InGaNAs in P3m1, (11-20) surface, 7.5 Å film by r²SCAN -> electron affinity χ 4.41 eV
(10-11)-oriented BaCd2Sb2 surface in P-3m1, trigonal, slab thickness = 3.7 Å by PBE -> electron affinity χ 3.25 eV
(010)-oriented GeSi2N4 surface in P21/m, monoclinic, slab thickness = 5.9 Å by PBEsol -> electron affinity χ 4.64 eV
(100)-oriented PdSeS surface in Pca21, orthorhombic, slab thickness = 8.8 Å by PBE -> electron affinity χ 4.58 eV
(11-20)-oriented YAlInN3 surface in P3m1, trigonal, slab thickness = 9.7 Å by PBEsol -> electron affinity χ 3.28 eV
(100)-oriented Cu2CdTiS4 surface in I-42m, tetragonal, slab thickness = 5.4 Å by PBE -> electron affinity χ 4.56 eV
(11-20)-oriented Ba2OS surface in P3m1, trigonal, slab thickness = 4.6 Å by PBE -> electron affinity χ 1.66 eV
(100)-oriented In3As2Sb surface in I-4m2, tetragonal, slab thickness = 6.6 Å by r²SCAN -> electron affinity χ 4.39 eV
(001)-oriented ZnSn2O5 surface in Cmcm, orthorhombic, slab thickness = 10.4 Å by LAK -> electron affinity χ 5.72 eV
HfO2, (100) film, about 10 Å thick, with Se for the outermost O by r²SCAN+rVV10 -> electron affinity χ 5.02 eV
(0001)-oriented alpha-quartz germanium dioxide surface in P3221, trigonal, slab thickness = 9.6 Å by PBEsol -> electron affinity χ 4.84 eV
(010)-oriented orthorhombic cadmium stannate surface, slab thickness = 9.9 Å by PBE -> electron affinity χ 5.22 eV